r2SCAN run on TiNb2Si5Ge in C2 finished: mean Ge–neighbor distance (10 nearest neighbors) = 2.711 Å, mean Si–neighbor distance (10 nearest neighbors) = 2.699 Å
LDA run on Au3Zn in P-6m2, (11-20)-oriented surface, 7.3-Å-thick slab (remark: doubtful: it includes the strain energy of another functional's geometry) finished: surface energy = 1.69 J m⁻²
PBEsol run on Ti5Mn4Co in P4/mmm finished: density of states within about 0.2 eV of the Fermi energy = 0.985 states/eV per atom, near-EF spin polarization = -25.25 %, maximum local spin moment = 0.814 Bohr magnetons
r²SCAN+SOC run on Li2PtAl in F-43m, neutral antisite lithium on the aluminum sublattice (Li_Al), vs. pure elements, 64 atoms/cell finished: E_f = 1.13 eV
PET-OMat-S+D3(BJ) (machine-learned potential) run on α-MgCl2 in R-3m, two-dimensional (2D) nanosheet, 4-layer-thick film finished: energy of cleavage = 0.21 J m⁻²
PET-OMat-S+D3(BJ) (machine-learned potential) run on Te2Se in R3m, phosphorus-for-selenium substitution (P_Se), 1-in-16 replacement finished: energy of substitution = 0.96 eV
HSE06 run on Y3PtAuAgIn3 in P3 finished: density of states within about 0.4 eV of the Fermi energy = 0.347 states/eV per atom
HSE06 run on K3H2GeNO3 in P-1, neutral hydrogen vacancy defect (Vac_H) (site 2 of 2), vs. pure elements, 40 atoms/cell finished: E_f = 2.54 eV
HSEsol run on LaZn2As2 in P-3m1, (10-11) surface, 9.7 Å film finished: theoretical VBM–CBM gap = 0.00 eV
r2SCAN run on Y6C2NTe3 in C2/m, (010) surface, 11.3 Å film finished: density of states within about 0.2 eV of the Fermi energy = 0.402 states/eV per atom
PBEsol run on AgSb3 in R-3m finished: mean atomic volume = 25.5 Å3/atom
PBEsol+SOC run on monoclinic HfO2 in P21/c, Mg substituting for Hf, 1 in 8 finished: total magnetization of the cell = 1.999 Bohr magnetons, maximum local spin moment = 0.437 Bohr magnetons, maximum magnitude of the site-projected orbital moment = 0.001 Bohr magnetons
SOGGA run on Mg2Cd2S3Te in R3m, bismuth-for-tellurium substitution (Bi_Te), 1-in-4 replacement (remark: doubtful: the moment doesn't fit the electron count, so bands are partly filled on this k-mesh) finished: total magnetization of the cell = 0.632 Bohr magnetons, maximum local spin moment = 0.200 Bohr magnetons
r2SCAN run on CaRhNiSi2 in I-4m2, neutral antisite rhodium on the silicon sublattice (Rh_Si), simulation box of 25 atoms finished: density of states within about 0.4 eV of the Fermi energy = 0.503 states/eV per atom
r2SCAN run on LaScGa6 in P4/mmm, zinc-for-gallium substitution (Zn_Ga) (next to 8 Ga, 2 La and 2 Sc), 1-in-24 replacement finished: density of states within about 0.4 eV of the Fermi energy = 0.432 states/eV per atom
HSE06 run on Cu2ZnO4 in R3m, neutral copper vacancy defect (Vac_Cu) (6-fold site), simulation box of 28 atoms finished: density of states within about 0.4 eV of the Fermi energy = 0.272 states/eV per atom